Experimentally, NbN (phase not stated) has a work function of 3.92 eV. an anti-NiAs-type niobium nitride(10-10) slab (5.1 Å film) was studied in PBEsol, where its workfunction equals 3.60 eV.

A (100) film of TaW (about 11 Å thick, with Mo for the outermost Ta) was studied in PBEsol, where its workfunction equals 4.12 eV.

An As substitutional on Se (AsSe) in a sheet of tungsten sulfoselenide (8.33% As) was studied in PBEsol (remark: doubtful), where its workfunction equals 5.25 eV.

Within AM05, the (010) surface of PtNiSi2 (Pmc21) (5.8 Å film) is found to have a workfunction of 4.53 eV.

Within PBE, a gamma titanium aluminide(110) slab (8.0 Å film) is found to have a workfunction of 4.04 eV.

a TaV2W3(010) slab (Cmmm) (6.7 Å film) was studied in LDA, where its workfunction equals 5.08 eV.

The (10-10) surface of Mg2PtSi (P63/mmc) (11.0 Å film) was studied in LDA, where its workfunction equals 3.89 eV.

Measurements on NiSi (Pnma) find a work function of 4.82 eV. a MnP-type nickel monosilicide(001) slab (Pnma) (8.3 Å film) was studied in PBE, where its workfunction equals 4.43 eV.

The (010) surface of Ta2NbTe6 (C2/m) (5.4 Å film) was studied in PBEsol, where its workfunction equals 5.12 eV.

an yttrium platinum antimonide(110) slab (F-43m) (11.5 Å film) was studied in r2SCAN, where its workfunction equals 3.60 eV.

Within PBEsol, a ZnSnBi2(11-20) slab (R3m) (9.2 Å film) is found to have a workfunction of 4.23 eV.

Within LDA, a TiMoN2(10-10) slab (P-3m1) (4.9 Å film) is found to have a workfunction of 4.76 eV.

A Br substitutional on I (BrI) in a sheet of YCI (1 in 8) was studied in PBE, where its workfunction equals 4.42 eV.

Within PBEsol, a HfVSe4(001) slab (P2_1/c) (6.0 Å film) is found to have a workfunction of 5.06 eV.

a TaNbAsP(010) slab (Pc) (4.8 Å film) was studied in r2SCAN, where its workfunction equals 4.64 eV.

The (001) surface of Co2GeSi (P21) (8.9 Å film) was studied in LDA, where its workfunction equals 4.83 eV.